Simulation summary

Task: estimate the r²SCAN result for Ba3Al(BO3)3 (R-3) (at 300 K).
Answer: phonon frequency at which cumulative κ_lat reaches 50% of the total 54 cm^-1 and phonon frequency at which cumulative κ_lat reaches 90% of the total 150 cm^-1

Task: estimate the r²SCAN+rVV10 result for TiBa2S4 (Pnma).
Answer: single-axis rms displacement u_rms (Ba, 0 K) 0.044 angstrom, single-axis rms displacement u_rms (Ti, 0 K) 0.043 angstrom and single-axis rms displacement u_rms (S, 0 K) 0.062 angstrom

Task: estimate the r²SCAN result for terbium aluminum borate (TbAl3(BO3)4) (R32).
Answer: largest squared electromechanical coupling factor for thickness-shear vibration 11.5 %, maximum e31,f 1.58 C/m2 and highest figure of merit for piezoelectric energy harvesting 28.4 GPa

Q: What does r²SCAN give for K5ThF9 (Cmc21)?
A: The highest polar LO phonon frequency is 465 cm^-1.

Task: estimate the r²SCAN and HSE06 result for CoLi2GeS4 (Pc) (remark: signs depend on the cell's orientation).
Answer: piezoelectric polarisation per unit strain, e11 -0.18 C/m2, piezoelectric polarisation per unit strain, e12 0.11 C/m2, piezoelectric polarisation per unit strain, e13 0.12 C/m2, piezoelectric polarisation per unit strain, e15 -0.05 C/m2, piezoelectric polarisation per unit strain, e24 0.06 C/m2 and piezoelectric polarisation per unit strain, e26 0.08 C/m2

Q: What does r²SCAN give for normal spinel magnesium aluminate?
A: The specific heat at constant volume at 298 K is 0.805 J/(g K).

Q: What does r²SCAN give for Zr5ZnSb3 (P63/mcm)?
A: The mean linear CTE at 300 K is 9.2 ppm/°C, the linear thermal expansivity α averaged over the range 300–1000 K is 9.6 ppm/°C, the full-QHA average linear expansion coefficient α at 300 K is 9.6 ppm/°C, the electronic contribution to the CTE is 0.1 ppm/°C, the mean Gruneisen coefficient γ(300 K) is 1.74 and the thermal pressure coefficient at 300 K is 3.3 MPa/K.

Q: What does r²SCAN give for CuAu-ordered In0.5Ga0.5P (300 K)?
A: The phononic part of the thermal conductivity is 59 W m-1 K-1, the κ_lat without phonon-isotope scattering is 61 W m-1 K-1, the κ_lat (grain size 100 nm) is 15 W m-1 K-1, the lattice heat diffusivity is 37 mm²/s, the isochoric heat capacity per unit volume is 1.61 MJ/(m³ K) and the Cv-weighted anharmonic phonon linewidth as % of frequency is 0.30.

Task: estimate the r²SCAN result for ZnSrOTe (P63mc).
Answer: avg. on-site spring constant k of Sr 89 N/m, avg. on-site spring constant k of Zn 126 N/m, avg. on-site spring constant k of O 132 N/m and avg. on-site spring constant k of Te 102 N/m

Task: estimate the r²SCAN result for potassium neodymium tungstate (KNdW2O8) (C2/m) (300 K).
Answer: median phonon mean free path for heat conduction 29 nm, median phonon group velocity (heat-carrying modes) 2.4 km s⁻¹ and median relaxation time of heat-carrying phonons 9.6 ps

Task: estimate the r²SCAN result for SnTiCa2Si2O10 (P-1).
Answer: specific heat at constant volume at 298 K 0.602 J/(g K)

Q: What does PBEsol+SOC give for Pd6Sn2As (P-62m)?
A: The Tc (μ* = 0.10) is 0.00 K and the Tc (μ* = 0.16) is 0.00 K.

Task: estimate the r²SCAN result for CrAl3Mg2S8 (R-3m) (300 K).
Answer: percentage ratio of third-order to harmonic forces under classical thermal sampling 16, percentage contribution of four-phonon processes to the scattering of heat-carrying phonons 4 and wave-like tunneling share of κL in percent 3

Task: estimate the r²SCAN+SOC result for Ba2ScTaS6 (P21/c) (remark: The undoped crystal's own electrons and holes change the coefficient by 10 μV/K or more up to 10¹⁹ per cm³ at 900 K, and the second set's often at heavier doping and lower temperature too. Those values, of which some even have their sign reversed, hang on the gap, and on giving electrons and holes the same relaxation time. r2SCAN usually makes a gap too narrow. HSE06 gives these bands a gap of 1.47 eV).
Answer: intrinsic thermopower along the most conductive direction at 600 K -613 μV K⁻¹, intrinsic thermopower along the most conductive direction at 900 K -448 μV K⁻¹, undoped Seebeck coefficient along the second-best conducting direction at 600 K -630 μV K⁻¹, undoped Seebeck coefficient along the second-best conducting direction at 900 K -449 μV K⁻¹, S (undoped, third-best conducting axis, 600 K) -580 μV K⁻¹ and S (undoped, third-best conducting axis, 900 K) -428 μV K⁻¹

Task: estimate the r²SCAN+SOC result for electron transport in TiScSbO6 (P-31c).
Answer: Seebeck coefficient at 900 K and a carrier concentration of 1e+18 cm⁻³ -818 μV K⁻¹, Seebeck coefficient at 900 K and a carrier concentration of 1e+19 cm⁻³ -620 μV K⁻¹, Seebeck coefficient at 900 K and a carrier concentration of 1e+20 cm⁻³ -422 μV K⁻¹ and Seebeck coefficient at 900 K and a carrier concentration of 1e+21 cm⁻³ -226 μV K⁻¹

Task: estimate the r²SCAN result for Mg2CdZnS4 (I-42m).
Answer: 298 K rms displacement ⟨u_c²⟩^(1/2) of magnesium atoms 0.111 angstrom, u_rms of Mg perpendicular to c at 298 K 0.110 angstrom, 298 K rms displacement ⟨u_c²⟩^(1/2) of cadmium atoms 0.124 angstrom, u_rms of Cd perpendicular to c at 298 K 0.117 angstrom, 298 K rms displacement ⟨u_c²⟩^(1/2) of zinc atoms 0.110 angstrom and u_rms of Zn perpendicular to c at 298 K 0.111 angstrom